We ran transition-state theory on ωB97M-V//r2SCAN+rVV10 on dimethylbis(methylcyclopentadienyl)hafnium adsorbed on a full inhibitor layer of acetic acid (bound by AcOH + OH* → C2H3O2* + H2O; 6.7 per nm²) on amorphous HfO₂ surface with an OH density of 6.7 nm⁻² (1.19 nm² periodic slab model) (remark: not checked against measurements; one patch of a glass that a learned potential made; with estimated vibrations) and found that its activation energy for molecular desorption from the Arrhenius equation at 250 °C is 0.88 eV, its log10 k_des (k_des in s⁻¹) for desorption of the intact molecule at 150 °C is 7.8, its log10 k_des (k_des in s⁻¹) for desorption of the intact molecule at 250 °C is 9.9 and its log10 k_des (k_des in s⁻¹) for desorption of the intact molecule at 350 °C is 11.2. We ran transition-state theory on optB88-vdW//r2SCAN+rVV10 on pinacolborane adsorbed on methylated amorphous SiO₂ as a model for SiOCH, with 2.8 Si–CH₃ nm⁻² and 1.4 OH nm⁻² (1.45 nm² periodic slab model) (remark: not checked against measurements; one patch of a glass that a learned potential made; the slab may have a lower form) and found that its activation energy for molecular desorption from the Arrhenius equation at 250 °C is 0.85 eV, its log10 k_des (k_des in s⁻¹) for desorption of the intact molecule at 150 °C is 7.2, its log10 k_des (k_des in s⁻¹) for desorption of the intact molecule at 250 °C is 9.1, its log10 k_des (k_des in s⁻¹) for desorption of the intact molecule at 350 °C is 10.4 and its log10 k_des (k_des in s⁻¹) for desorption of the intact molecule at 450 °C is 11.4. We ran transition-state theory on rev-vdW-DF2//r2SCAN+rVV10 on MoF6 adsorbed on a full inhibitor layer of pyridine (bound by pyridine → C5H4N* + ½ H2; 4.7 per nm²) on bare (110) face of tungsten (1.48 nm² periodic slab model) (remark: not checked against measurements; each molecule is taken to wait as the bound ion; the adsorbed precursor is ionized, so this holds only at about one per cell; with estimated vibrations) and found that its activation energy for molecular desorption from the Arrhenius equation at 400 °C is 1.62 eV, its log10 k_des (k_des in s⁻¹) for desorption of the intact molecule at 250 °C is -0.3, its log10 k_des (k_des in s⁻¹) for desorption of the intact molecule at 400 °C is 3.2 and its log10 k_des (k_des in s⁻¹) for desorption of the intact molecule at 550 °C is 5.4. We ran transition-state theory on rev-vdW-DF2//r2SCAN+rVV10 on SiH2I2 adsorbed on amorphous Si₃N₄ with surface densities of 4.3 NH₂ and 4.3 NH per nm² (1.16 nm² periodic slab model) (remark: not checked against measurements; one patch of a glass that a learned potential made; the adsorbed molecule has a nearly broken bond; the slab has a lower form) and found that its activation energy for molecular desorption from the Arrhenius equation at 250 °C is 0.78 eV, its log10 k_des (k_des in s⁻¹) for desorption of the intact molecule at 150 °C is 8.3, its log10 k_des (k_des in s⁻¹) for desorption of the intact molecule at 250 °C is 10.1, its log10 k_des (k_des in s⁻¹) for desorption of the intact molecule at 350 °C is 11.3 and its log10 k_des (k_des in s⁻¹) for desorption of the intact molecule at 450 °C is 12.2. We ran transition-state theory on r2SCAN+rVV10 on tetrakis(dimethylamido)hafnium adsorbed on a full inhibitor layer of pyridine (bound by pyridine → pyridine*; 2.5 per nm²) on bare (0001) face of ruthenium (1.57 nm² periodic slab model) (remark: not checked against measurements; with estimated vibrations) and found that its activation energy for molecular desorption from the Arrhenius equation at 250 °C is 0.85 eV, its log10 of the desorption prefactor of the molecularly adsorbed species in s⁻¹ at 250 °C is 19.1, its log10 k_des (k_des in s⁻¹) for desorption of the intact molecule at 150 °C is 9.0, its log10 k_des (k_des in s⁻¹) for desorption of the intact molecule at 250 °C is 10.9 and its log10 k_des (k_des in s⁻¹) for desorption of the intact molecule at 350 °C is 12.2.